Calculated properties

1. a shorted capacitor of wurtzite Al0.67Sc0.33N (0001) between Mo(110) electrodes, 8 cation planes thick, ordered alloy with zigzag chains of the rarer cation, bcc Mo strained to fit the film, abrupt single-domain model, with Nb in place of the metal of the electrode's first plane at its top interface, at the bottom electrode: PBEsol with a finer k-mesh on r²SCAN+rVV10 geometries (remark: the same calculation in r2SCAN+rVV10 missed its lab check; includes any change in the interface's bonding) change in electron barrier height on polarisation reversal (pointing away from the electrode minus towards it) -0.38 eV
2. (001)-oriented polar orthorhombic ZrO2 (space group Pca2_1) between short-circuited (110)-oriented tantalum electrodes, film thickness 8 cation planes, BCC Ta electrodes strained to the film, sharp interfaces, single domain, cubic fluorite reference for P: TASK on r²SCAN+rVV10 geometries (remark: the same calculation in r2SCAN+rVV10 missed its lab check; includes any change in the interface's bonding) change in electron barrier height on polarisation reversal (pointing away from the electrode minus towards it) -0.53 eV
3. (001)-oriented polar orthorhombic Hf0.5Zr0.5O2 (space group Pca2_1) between short-circuited (110)-oriented molybdenum electrodes, 8 cation planes thick, ordered alloy, bcc Mo strained to fit the film, abrupt single-domain model, polarization counted from cubic fluorite, with 1/2 H added for each outermost cation at its top interface, at the bottom electrode: PBEsol with a finer k-mesh on r²SCAN+rVV10 geometries (remark: the same calculation in r2SCAN+rVV10 missed its lab check; includes any change in the interface's bonding) change in electron barrier height on polarisation reversal (pointing away from the electrode minus towards it) 0.12 eV
4. a shorted capacitor of wurtzite Al0.67Sc0.33N (0001) between Ni(111) electrodes, 8 cation planes thick, ordered alloy with zigzag chains of the rarer cation, fcc Ni strained to fit the film, abrupt single-domain model: PBEsol with a finer k-mesh on r²SCAN+rVV10 geometries (remark: the same calculation in r2SCAN+rVV10 missed its lab check; includes any change in the interface's bonding) change in electron barrier height on polarisation reversal (pointing away from the electrode minus towards it) -0.11 eV
5. short-circuited Rh/PbZr0.5Ti0.5O3/Rh heterostructure (tetragonal P4mm film, all layers (001)-oriented), 17 cation layers, terminated in PbO, ordered (not random) alloy, fcc Rh strained to fit the film, single domain: PBEsol with a finer k-mesh on r²SCAN+rVV10 geometries (remark: the same calculation in r2SCAN+rVV10 missed its lab check; the electrode is strained by up to 6.0%; an interface reacted; includes any change in the interface's bonding) change in electron barrier height on polarisation reversal (pointing away from the electrode minus towards it) -0.04 eV
6. ferroelectric Pca2_1 ZrO2(001) film sandwiched between Ti-terminated TiN(111) electrodes under short-circuit conditions, 8 cation planes thick, rock-salt TiN strained to fit the film, abrupt single-domain model, polarization counted from cubic fluorite, with 1 O removed for each outermost cation at its top interface, at the bottom electrode: r²SCAN+rVV10 (remark: this method missed its lab check; a band edge is near the Fermi level in r2SCAN+rVV10, so carriers may spill into the film; electrons in the film probably pin an interface's barrier; includes any change in the interface's bonding) change in electron barrier height on polarisation reversal (pointing away from the electrode minus towards it) 0.58 eV
7. ferroelectric Pca2_1 HfO2(001) film sandwiched between Ti-terminated TiN(111) electrodes under short-circuit conditions, 8 cation planes thick, rock-salt TiN strained to fit the film, abrupt single-domain model, polarization counted from cubic fluorite, with 1/2 O removed and 1/2 F added for each outermost cation at its top interface, at the bottom electrode: PBEsol with a finer k-mesh on r²SCAN+rVV10 geometries (remark: the same calculation in r2SCAN+rVV10 missed its lab check; includes any change in the interface's bonding) change in electron barrier height on polarisation reversal (pointing away from the electrode minus towards it) -0.18 eV
8. FE ZrO2(111) (Pca2_1) between (111)-oriented palladium plates with no voltage across them, MFM stack with abrupt interfaces, single-domain FE of 6 cation layers, FCC palladium strained to the FE lattice, P counted from nonpolar cubic fluorite: TASK on r²SCAN+rVV10 geometries (remark: the same calculation in r2SCAN+rVV10 missed its lab check; includes any change in the interface's bonding) change in electron barrier height on polarisation reversal (pointing away from the electrode minus towards it) 0.16 eV
9. Pca2_1 ZrO2(001) ferroelectric capacitor with WSi2(110) top and bottom electrodes in short circuit, 8 cation planes thick, tetragonal WSi2 strained to fit the film, abrupt single-domain model, polarization counted from cubic fluorite: PBEsol with a finer k-mesh on r²SCAN+rVV10 geometries (remark: the same calculation in r2SCAN+rVV10 missed its lab check; the electrode is strained by up to 7.2%; includes any change in the interface's bonding) change in electron barrier height on polarisation reversal (pointing away from the electrode minus towards it) -0.96 eV
10. ferroelectric Pca2_1 HfO2(001) film sandwiched between N-terminated VN(111) electrodes under short-circuit conditions, t_FE = 8 cation layers, B1-VN strained to the FE lattice, abrupt monodomain model, P vs. cubic fluorite: PBEsol with a finer k-mesh on r²SCAN+rVV10 geometries (remark: the same calculation in r2SCAN+rVV10 missed its lab check; an electrode reconstructed; includes any change in the interface's bonding) change in electron barrier height on polarisation reversal (pointing away from the electrode minus towards it) -1.93 eV
11. short-circuited NiAl(001)/Zn0.67Mg0.33O(0001)/NiAl(001) capacitor with a wurtzite film and Ni-terminated electrodes, 8 cation layers thick, ordered alloy with zigzag minority-cation chains, CsCl-type NiAl strained to match the film, abrupt interfaces, single domain: PBEsol on r²SCAN+rVV10 geometries (remark: the same calculation in r2SCAN+rVV10 missed its lab check; a band edge is near the Fermi level in r2SCAN+rVV10, so carriers may spill into the film; includes any change in the interface's bonding) change in electron barrier height on polarisation reversal (pointing away from the electrode minus towards it) -0.40 eV
12. a shorted capacitor of polar (Pca21) Hf0.5Zr0.5O2 (111) between Ir(111) electrodes, 6 cation planes thick, ordered alloy, fcc Ir strained to fit the film, abrupt single-domain model, polarization counted from cubic fluorite, with 1/2 N added for each outermost cation at its top interface, at the bottom electrode: r²SCAN+rVV10 (remark: this method missed its lab check; includes any change in the interface's bonding) change in electron barrier height on polarisation reversal (pointing away from the electrode minus towards it) -0.17 eV, effective interfacial screening length -0.026 Å